Calculated properties

formula; symmetry; theory; permittivity at 633 nm (ε1); permittivity at 633 nm (ε2)
cubic ZnIn₂; No. 225; r2SCAN; -35; 18
NiGeTe4; P2/m; r2SCAN+rVV10; -5.1; 16